Calculations on the reaction Al(N(CH3)2)2* + ZrBr4* → Al(N(CH3)2)2Br* + ZrBr3* on Al-terminated D023-ZrAl3(110) with rev-vdW-DF2 yield a transition-state Zr–Br bond length for the bond being broken of 4.24 Å, a d(Al–Br) at the transition state for the incipient bond of 3.04 Å, a magnitude of the imaginary vibrational wavenumber at the saddle point, slab kept rigid of 57 cm⁻¹, a q_Bader(ads) at the TS of -1.97 e and a zero-point energy correction to the forward activation energy of 0.00 eV.